hybrid DFT (HSE06) run on ordered W₀.₄Mo₀.₆S₁.₈Se₀.₂, neutral S vacancy (V(S)) (site 6 of 9) in a sheet, 30-atom supercell finished: height between the outermost atoms = 3.386 Å, mean outward shift of the defect site's first shell of neighbours = -0.005 Å, largest shift of a host atom = 0.122 Å